First-principles data

crystal & space group & system & theory & remark & result & expt. \\
\hline
Al12Fe & Im-3 & - & mBEEF & - & near-Fermi-level density of states (DOS, window half-width ≈ 0.4 eV) 0.312 states/eV per atom & - \\
Hg6Pb2Se4Te3S & Fmm2 & on the lattice of Pb2Cd6Se4Te3S & hybrid DFT (HSE06) & - & computed Eg^dir 0.850 eV & - \\
NbAg3Zn2 & P4/mmm & - & DFT (PBEsol) & - & near-Fermi-level density of states (DOS, window half-width ≈ 0.2 eV) 0.409 states/eV per atom & - \\
Ba4N2BrI & R-3m & - & DFT (r2SCAN) & - & computed band gap 1.32 eV & - \\
Zn5Pd4Ir & P4/mmm & - & PET-MAD-S 1.6 (machine-learned potential) & without LO-TO splitting & top zone-centre optical mode 212 cm^-1 & - \\
hexagonal Ge2Bi2Te5 & P-3m1 & - & DFT (LDA) & - & mh* (harmonic average over directions) 0.047 m_e & - \\
AlGaN2 & C2/m & - & DFT (r2SCAN) & - & mean atomic volume 8.8 Å3/atom & - \\
GeS2 & P3121 & - & RPA@r2SCAN & - & formation enthalpy -0.42 eV per atom & GeS2 (phase not stated): formation enthalpy -125.4 kJ/mol (298 K) \\
SbNi2GaO6 & R3 & - & PBEsol+SOC & - & max. atomic spin moment ms 1.434 Bohr magnetons; magnitude of the largest atomic orbital magnetic moment 0.132 Bohr magnetons & - \\
Ga2In5P5As2 & Imm2 & - & DFT (r2SCAN) & - & formation enthalpy -0.38 eV per atom & - \\
Al3Ga3N4As2 & P3m1 & - & DFT (PBEsol) & - & mean atomic volume 14.1 Å3/atom & - \\
Au3CuNi8 & P-6m2 & - & optPBE-vdW & - & magnetic moment 0.27 μB per atom & - \\
PtLa4PS2 & P2/m & - & DFT (PBEsol) & - & computed band gap 0.00 eV & - \\
PdPtCo6 & P4/mmm & +3.6% uniaxial strain along [110], other dimensions held & MACE-MPA-0 (machine-learned potential) & - & uniaxial stress σ (positive in tension) 10.90 GPa & - \\
C9H5N & P-1 & at 1 GPa & PBEsol+D3 & - & computed Eg^dir 2.885 eV & - \\
CrCsSO6 & P312 & spins 120° spiral & DFT (PBEsol) & - & magnetic moment 0.00 μB per atom & - \\